Calculations on the Fe_Ga-P_N complex in hexagonal gallium(III) nitride (charge +1, spin 2, about C3v symmetry, nucleus: Ga with 4 N at 1.92 to 1.98 Å, 2.91 Å from the atom with the most spin, mean of 3 alike) with PBEsol on HSE06 geometries (remark: may be spin-contaminated) yield a ⁶⁹Ga quadrupolar coupling constant C_Q of 15.1 MHz and a spin density integrated over the atom's Voronoi cell of 0.007 electrons.
Calculations on the GeCl₂I₂ + HI → GeClI₃ + HCl protolysis transition state in the gas phase (singlet path) with ωB97X-D3(BJ) yield a breaking Ge–Cl bond length of 2.40 Å, an order of the breaking germanium-chlorine bond from Mayer analysis of 0.59, a breaking H–I bond length of 1.98 Å, an order of the breaking hydrogen-iodine bond from Mayer analysis of 0.37, a Ge-I distance (forming bond) of 2.85 Å and a Mayer bond index for the forming Ge-I bond of 0.63.
Calculations on Si-N bond breaking by HF₂⁻(aq) in SiBN modeled as a SiF₃-NHBH₂ cluster (3 further explicit waters, etchant at 1 mol/L, associative path) with ωB97M-V/C-PCM//B3LYP-D4 (remark: this method missed its lab check; the change with temperature is unreliable; ωB97M-V's Si-N barriers are far below those from measured etch rates) yield a base-10 logarithm of the per-bond Eyring rate in s⁻¹ at 80 °C and an etchant concentration of 1 mol L⁻¹ of 4.9.
With DFT-r2SCAN, we obtain for an O atom (bonded to 3 In and 1 Ga at 1.93 to 2.37 Å) in a-In-Ga-O (cation ratio In:Ga = 1:2) (defect-free, quenched sample 4) (remark: such values missed their lab check; a learned potential made the glass) a ¹⁷O quadrupole coupling C_Q (eQV_zz/h) of 2.56 MHz and a η (EFG) of 0.78.
With RPBE-D3//r2SCAN+rVV10, we obtain for CF₂/anatase-TiO₂(001), clean surface (coverage 0.78 per nm², intact) (remark: not checked against measurements; the real surface's reconstruction is left out; the surface is metastable, as it has a lower form; at best metastable, as a reacted form is lower in r2SCAN+rVV10; a bond of the surface opens) an adsorption energy (negative if bound) of -2.36 eV.
Calculations on the reaction Ti-O + NH3 → Ti-NH2 + H-O of one molecule with one Ti-O bond in glassy SrTiO₃ (at one 1.92 Å bond picked as typical, with the attacked Ti bonded to 5 O, and the leaving O to 3 Ti and 2 Sr at angles of 84°, 92°, 102° and 114° to the bond, in the product) with r2SCAN+rVV10 (remark: a learned potential made the glass; other bonds change too; the attacked bond doesn't fully break) yield a Ti(attacked)–O(leaving) distance of 2.04 Å, a separation between the Ti under attack and the incoming molecule's N of 2.11 Å, a d(N_molecule–H_transferred) of 2.96 Å and a d(O_leaving–H_transferred) of 1.05 Å.
Calculations on the splitting of adsorbed CHC into adsorbed C2 and one hydrogen adatom on Si-terminated NbSi₂(101̄2) with silicon predeposited at an areal density of 11.7 atoms/nm² (1.53 nm² cell) with rev-vdW-DF2 (remark: this method missed its lab check on clean surfaces' barriers; the surface itself rearranges; the layer has a lower arrangement that the search missed; the barrier may be too high, as the path starts above the reactants' lowest state; a lower path, on which other bonds change too, may exist) yield an energy barrier for the surface reaction from the adsorbed initial state of 1.96 eV.
Calculations on an Li atom inserted into amorphous Ir₄₅Ta₅₅ (relaxed from the largest voids, mean over sites) with DFT-r2SCAN (remark: not checked against measurements; a learned potential made the glass) yield a heat of solution relative to bulk Li of 0.36 eV.
Calculations on a W atom (in Cl4W; bonded to 4 Cl, and to Si and Ni of the surface) of reacted WCl5 (split into Cl4W (on Ni and Si) and Cl (on Si)) on clean NiSi(010) surface (indexed in Pnma with b as the shortest axis) (coverage 0.89 per nm²) with PBEsol ΔSCF on r2SCAN+rVV10 geometries (remark: not checked against measurements; the thin slab distorts; the surface is metastable, as it has a lower form; other products may be lower; about the mean of a spin-split line; less sure for a transition metal in a compound) yield a work-function-corrected W 4f7/2 binding energy shift vs. W with 6 bonded F neighbours in WF₆ vapour (Φ of the adsorbate-free surface added) of -8.59 eV.
With harmonic transition-state theory on r2SCAN+rVV10//rev-vdW-DF2, we obtain for the reaction Ti(N(CH3)2)2Cl2* → Ti(N(CH3)2)2Cl* + Cl* on Al-terminated Al3Ti(110) precovered with 2.9 CH3CH(CH2)CH3 per nm² (1.4 nm² cell) (remark: the same calculation in rev-vdW-DF2 missed its lab check on clean surfaces' barriers; the layer rearranges into a higher form than its reference, and a lower one may exist; the barrier may be too high, as the path starts above the reactants' lowest state; the search may have missed a lower arrangement of the layer; may be too fast, as any rise to the separated fragments isn't counted) a log10(k_1/s⁻¹), forward step, T = 200 °C of 6.9, a log10(k_1/s⁻¹), forward step, T = 300 °C of 8.2 and a log10(k_1/s⁻¹), forward step, T = 400 °C of 9.2.
With DFT-r2SCAN, we obtain for a Zn atom (bonded to 4 O; 3.60 Å from the defect) at interstitial H (charge +1; as a hydroxyl; nearest metals Zn at 2.4 Å, Zn at 2.6 Å, Ga at 2.6 Å, In at 2.8 Å and Ga at 2.8 Å) in amorphous mixed oxide of indium, gallium and zinc in the atomic proportions 1:1:2 (remark: such values missed their lab check; a learned potential made the glass) a C_Q(⁶⁷Zn) of 22.8 MHz and a η (EFG) of 0.77.
With HSE06 (partly with r2SCAN force constants) + T-matrix and Boltzmann transport, we obtain for an Au_Hf center in baddeleyite-type hafnium dioxide (charge -3, Au relaxed off the site, like an interstitial beside a vacancy, no free-carrier scattering, averaged over directions) (remark: the same calculation in r2SCAN missed its lab check on dopants that give free carriers; the defect's scattering is probably a little low; the host's anharmonic force constants fit less well than usual) a phonon thermal conductivity at room temperature and a defect density of 1 × 10¹⁷ cm⁻³ of 13.0 W m⁻¹ K⁻¹, a κ_L at room temperature with 1 × 10¹⁸ defects/cm³ of 12.9 W m⁻¹ K⁻¹, a lattice thermal conductivity κ_l (300 K, 1e19 defects/cm³) of 12.0 W m⁻¹ K⁻¹, a phonon thermal conductivity at room temperature and a defect density of 1 × 10²⁰ cm⁻³ of 8.24 W m⁻¹ K⁻¹ and a 300 K lattice thermal conductivity at a defect density of 1E21 cm-3 of 3.76 W m⁻¹ K⁻¹.
With PBE0-D3(BJ) on r2SCAN+rVV10 geometries, we obtain for the reaction Zn-O + H2 → Zn-H + H-O of one molecule with one Zn-O bond in amorphous Zn2SiO4 (at one 1.94 Å bond picked as typical, with the attacked Zn bonded to 4 O, and the leaving O to 1 Si and 2 Zn at angles of 101° and 134° to the bond) (remark: a learned potential made the glass) a theoretical zone-center band gap of the bare supercell before adding the molecule of 4.84 eV and a theoretical E_g(Γ) of the cell in the reactant complex of 4.93 eV.
With PBEsol on rescaled r2SCAN geometries, we obtain for a free-standing 2.93 nm thick (001) film of TaAs (I41md) (20 atomic layers, unlike faces with the top one Ta-terminated) a g(E_F), electronic density of states per atom at the Fermi level of 0.277 states/(eV atom).
With G0W0@ωB97X-D3(BJ)//ωB97X-D3(BJ), we obtain for gaseous HfCl2(NH3) (name: amminedichlorohafnium) (remark: not checked against measurements; spin-contaminated) an IE of occupied level 7, numbered from the top with degenerate levels merged of 18.5 eV, an IE of occupied level 8, numbered from the top with degenerate levels merged of 24.0 eV and an IE of occupied level 9, numbered from the top with degenerate levels merged of 29.5 eV.
Calculations on a Sb atom (in C4H11N2Sb; bonded to 2 N, and to O of the surface) of the adsorbed product of the step O-Sb(NMe2)2* + H → O-Sb(NMe2)(NMeCH2)* + H2 (earlier: Sb(NMe2)3 binds at O-H and loses NMe2 as HNMe2) on (101) surface of α-cristobalite SiO₂ with a single-silanol density of 4.9 nm⁻² (coverage 0.61 per nm²) with PBEsol ΔSCF on r2SCAN+rVV10 geometries (remark: its lab check passed, but had no case like this; its calibration, in a metal, may not carry over; the product may have lower forms; less sure, as electrons probably drifted into a level that the hole pulls down) yield an E_B(Sb 3d5/2) (adsorbate-free surface E_vac = 0, calibrated to one experimental line) of 535.60 eV.